Simulation summary

At the r2SCAN+rVV10 level, InGaBr4 in P2/c shows a theoretical density of 4.21 g/cm³.
At the DFT-r2SCAN level, Ca2CoPt4Ge3 in P-4m2 shows a theoretical density of 10.4 g/cm³.
According to r2SCAN+rVV10, Fr2RbTaPo4 in I-42m has a theoretical density of 6.58 g/cm³ and a formation energy E_f calculated with spin–orbit coupling (SOC) of -0.616 eV/atom.
At the DFT-r2SCAN level, MnNiPdAu in I-4m2 shows a theoretical density of 12 g/cm³.
According to DFT-r2SCAN, CrMnIrGe in F-43m (remark: elastically unstable) has a theoretical density of 11.3 g/cm³.
At the DFT-r2SCAN level, Ca2Pt3CuSn4 in P-4m2 shows a theoretical density of 9.06 g/cm³.
According to DFT-r2SCAN, Ba3Bi2RuO9 in P-1 has a theoretical density of 7.59 g/cm³.
At the DFT-r2SCAN level, SrLa7Cu4Sn4O24 in Pm shows a theoretical density of 7.01 g/cm³.
At the DFT-r2SCAN level, NaLiY2F8 in Cmcm shows a theoretical density of 3.94 g/cm³.
At the DFT-r2SCAN level, Ti6Al2C in Fm-3m shows a theoretical density of 4.21 g/cm³.
At the DFT-r2SCAN level, InZr5S8 in Cm shows a theoretical density of 4.40 g/cm³.
At the r2SCAN+U level, NaFe(SO4)F in C2/c shows a theoretical density of 3.36 g/cm³.
According to DFT-r2SCAN, Ba2LaSbO6 in R-3 has a theoretical density of 6.49 g/cm³.
At the DFT-r2SCAN level, V12WAl3 in Pmmm shows a theoretical density of 6.60 g/cm³.
According to r2SCAN+rVV10, ZnPt(NH3)4(C2O4)2·4H2O in Immm has a theoretical density of 2.53 g/cm³.
According to DFT-r2SCAN, La2AgAl4Si3 in P-4m2 has a theoretical density of 4.83 g/cm³.
According to DFT-r2SCAN, Sr2MgIn3Al4 in P-4m2 has a theoretical density of 4.32 g/cm³.
At the DFT-r2SCAN level, SrPtGa2Si in Imm2 shows a theoretical density of 7.75 g/cm³.
At the r2SCAN+rVV10 level, InSbSe3 in Cmc21 (remark: elastically unstable) shows a theoretical density of 5.88 g/cm³. In experiments on InSbSe3 (α, orthorhombic), the density is 6.16 g/cm³.
At the DFT-r2SCAN level, K2NHS2O6 in C2/c shows a theoretical density of 2.52 g/cm³. In experiments on it, the density is 2.515 g/cm³.
According to DFT-r2SCAN, BaCaB2O5 in P21/c has a theoretical density of 3.74 g/cm³. Experimentally, BaCaB2O5 (P21/c) has a density of 3.759 g/cm³ (single crystal, calculated from X-ray cell, X-ray diffraction).
At the DFT-r2SCAN level, Ba3La3Ti4NbO18 in R3m shows a theoretical density of 6.23 g/cm³.
At the DFT-r2SCAN level, BaPt2SnSb in P4/nmm shows a theoretical density of 10.6 g/cm³.
According to DFT-r2SCAN, BaPtAsO6 in P312 has a theoretical density of 6.40 g/cm³.